Simulation summary

compound & symmetry & method & atomic volume [A^3/atom] \\
\hline
Mn$_{2}$Fe$_{3}$Al & P4/mmm & DFT-PBEsol & 11.0 \\